Simulation summary

With ωB97X-D3(BJ), we obtain for gaseous Mo(NCMe)2 (name: bis(acetonitrile)molybdenum) a θ_N-Mo-N of 134 deg.